Calculated properties

At the r2SCAN ΔSCF level, an In atom (neighbours O at 2.14, 2.14, 2.19, 2.31 and 2.38 Å; H at 1.81 Å; nearest metal Zn at 3.17 Å; 1.81 Å from the defect) at interstitial H (charge -1; as H on metal; nearest metals In at 1.8 Å, In at 2.0 Å, In at 3.3 Å, Zn at 3.4 Å and Ga at 3.4 Å) in low-density amorphous structure of InGaZnO4 at 5.53 grams per cubic centimetre (remark: not checked against measurements; a learned potential made the glass; usually not the lowest form at this charge; without the cell's charged background, about 0.2 eV higher per unit of positive charge) shows a ΔBE(In 3d) relative to the In mean in the defect-free film of -0.12 eV.